compound  case  theory  remark  energy of the proposed path's top less that on the clean surface, both relative to the gas [eV]
the reaction NO* → N* + O* on Mo(110) precovered with 10.7 O per nm²  1.12 nm² cell  RPBE//rev-vdW-DF2  the layer has a lower arrangement that the search missed; the barrier may be too high, as the path starts above the reactants' lowest state; the layer rearranges into a higher form than its reference, and a lower one may exist; no saddle was found on the path; the clean surface's value is doubtful  1.23